- BN (P6̄m2), (0001) in-plane biaxial strain of +2%: optB88-vdW energy relative to the unstrained cell 22.72 meV/atom, mean in-plane stress, positive in tension 19.71 GPa
- ordered Sn₀.₇₅Si₀.₂₅ (P4̄m2), uniaxially strained by +0.8% along [110]: GGA-PBEsol energy relative to the unstrained cell 0.276 meV/atom, uniaxial stress, positive in tension 0.401 GPa
- MoS₂, two-dimensional structure, biaxial in-plane strain ε = -0.5%: MACE-MPA-0+D3(BJ) (machine-learned potential) energy relative to the unstrained cell 0.712 meV/atom, mean in-plane stress, positive in tension -0.759 N/m
- Co₂Ni (Cm), uniaxially strained by +2% along [001]: PET-OMat-S (machine-learned potential) energy relative to the unstrained cell 2.911 meV/atom, uniaxial stress, positive in tension 4.307 GPa
- HfPtSi (Pnma), (001) in-plane biaxial strain of +2.4%: PET-MAD-S 1.6 (machine-learned potential) energy relative to the unstrained cell 16.39 meV/atom, mean in-plane stress, positive in tension 6.645 GPa
- NaAgO (F4̄3m), (001) in-plane biaxial strain of -1%: GGA-PBEsol energy relative to the unstrained cell 1.556 meV/atom, mean in-plane stress, positive in tension -1.558 GPa
- fluorite-type CoSi₂ (Fm3̄m), (001) in-plane biaxial strain of +1%: SevenNet-l3i5 (machine-learned potential) energy relative to the unstrained cell 0.730 meV/atom, mean in-plane stress, positive in tension 0.959 GPa
- Hf₃Ti₄N₇ (R3̄m), (0001) biaxial strain, ε∥ = +1.6%, ε⊥ = 0: PET-MAD-S 1.6 (machine-learned potential) energy relative to the unstrained cell 9.005 meV/atom, mean in-plane stress, positive in tension 8.412 GPa
- IrPtO₄ (Pmmm), (001) in-plane biaxial strain of -1%: MACE-MPA-0 (machine-learned potential) energy relative to the unstrained cell 3.665 meV/atom, mean in-plane stress, positive in tension -5.370 GPa
- rhombohedral BaTiO₃, (0001) in-plane biaxial strain of -3%: MACE-MPA-0 (machine-learned potential) energy relative to the unstrained cell 24.69 meV/atom, mean in-plane stress, positive in tension -10.55 GPa
- RuCuAl (F4̄3m), (111) in-plane biaxial strain of +3%: vdW-DF2 energy relative to the unstrained cell 6.510 meV/atom, mean in-plane stress, positive in tension 2.171 GPa
- ordered AlP₀.₅Sb₀.₅ (R3m), (101̄0) biaxial strain, ε∥ = -1.5%, ε⊥ = 0: GGA-PBEsol energy relative to the unstrained cell 5.836 meV/atom, mean in-plane stress, positive in tension -2.554 GPa
- ordered AlP₀.₅As₀.₂₅Sb₀.₂₅ (P4̄2m), uniaxially strained by -2.4% along [110]: GFN1-xTB (tight binding) energy relative to the unstrained cell 3.571 meV/atom, uniaxial stress, positive in tension -2.258 GPa
- HfTiVN₃ (I4mm), (001) in-plane biaxial strain of +1%: MACE-MPA-0 (machine-learned potential) energy relative to the unstrained cell 3.203 meV/atom, mean in-plane stress, positive in tension 4.864 GPa
- ordered Ga₀.₇₅Al₀.₂₅N (P4̄3m), under uniaxial strain of +1% in the [111] direction, other dimensions fixed: GGA-PBE energy relative to the unstrained cell 1.280 meV/atom, uniaxial stress, positive in tension 3.723 GPa
- Mg₂AgSn₂ (I4₁/amd), (100) biaxial strain, ε∥ = +2.25%, ε⊥ = 0: SevenNet-l3i5 (machine-learned potential) energy relative to the unstrained cell 6.917 meV/atom, mean in-plane stress, positive in tension 1.934 GPa
- Nb4C3Si (P63/mmc), +1.2% shear strain between [0001] and [1-100]: PET-OMAD-S (machine-learned potential) energy relative to the unstrained cell 0.957 meV/atom, shear stress 2.076 GPa
- MgBe₂P₂ (P3̄m1), uniaxially strained by -1.6% along [112̄0]: LDA energy relative to the unstrained cell 2.196 meV/atom, uniaxial stress, positive in tension -3.195 GPa
- YGa2 (P6/mmm), +1.5% uniaxial strain along [0001]: MACE-MPA-0 (machine-learned potential) energy relative to the unstrained cell 0.939 meV/atom, uniaxial stress, positive in tension 0.984 GPa
- SiSn (Fm-3m), +1.5% biaxial strain in the (001) plane, other dimensions held: GFN1-xTB (tight binding) energy relative to the unstrained cell 7.893 meV/atom, mean in-plane stress, positive in tension 4.047 GPa
- rutile TiO₂ (P4₂/mnm), (001) in-plane biaxial strain of +0.5%: Buckingham (force field) energy relative to the unstrained cell 0.707 meV/atom, mean in-plane stress, positive in tension 2.225 GPa
- anatase-type SnO₂ (I4₁/amd), uniaxially strained by +3% along [001]: PET-OMat-S (machine-learned potential) energy relative to the unstrained cell 4.491 meV/atom, uniaxial stress, positive in tension 3.342 GPa
- ordered In₀.₇₅Ga₀.₂₅As₀.₅Sb₀.₅ (P4̄m2), (001) in-plane biaxial strain of -0.75%: PET-OMAD-S (machine-learned potential) energy relative to the unstrained cell 0.678 meV/atom, mean in-plane stress, positive in tension -0.486 GPa
- ordered CdS₀.₂₅Se₀.₂₅Te₀.₅ (P3m1), uniaxially strained by +2% along [0001]: MACE-MPA-0 (machine-learned potential) energy relative to the unstrained cell 2.036 meV/atom, uniaxial stress, positive in tension 1.015 GPa
- PbS₂ (I4/mcm), (100) in-plane biaxial strain of +1%: r²SCAN energy relative to the unstrained cell 0.870 meV/atom, mean in-plane stress, positive in tension 0.606 GPa
- TaTiN2 (P4/mmm), +1.6% biaxial strain in the (001) plane: r²SCAN (remark: doubtful) energy relative to the unstrained cell 11.95 meV/atom
- ordered Sc₀.₈In₀.₂N (R3̄m), (0001) biaxial strain, ε∥ = +1.5%, ε⊥ = 0: PET-OMAD-S (machine-learned potential) energy relative to the unstrained cell 7.962 meV/atom, mean in-plane stress, positive in tension 7.162 GPa
- ZrSe2 (P-3m1), -3% uniaxial strain along [11-20]: GFN1-xTB (tight binding) (remark: doubtful: it relaxed to a cell whose proportions differ from the given one's by over 8%) energy relative to the unstrained cell 5.184 meV/atom, uniaxial stress, positive in tension -2.308 GPa
- ordered Hf₀.₅Zr₀.₅O₂ (P4̄m2), (001) in-plane biaxial strain of -1.6%: PET-MAD-S 1.6 (machine-learned potential) energy relative to the unstrained cell 10.78 meV/atom, mean in-plane stress, positive in tension -9.849 GPa
- NaH (Fm-3m), -2.25% biaxial strain in the (001) plane, other dimensions held: GGA-PBEsol energy relative to the unstrained cell 2.954 meV/atom, mean in-plane stress, positive in tension -1.546 GPa
- ordered Ge₀.₅Si₀.₅O₂ (I4̄), (001) in-plane biaxial strain of +0.75%: rigid-ion Morse (force field) (remark: doubtful) energy relative to the unstrained cell 0.716 meV/atom, mean in-plane stress, positive in tension 0.794 GPa
- Y₂VPO₈ (I4̄m2), (001) in-plane biaxial strain of -1%: PET-OMat-S (machine-learned potential) energy relative to the unstrained cell 1.794 meV/atom, mean in-plane stress, positive in tension -2.264 GPa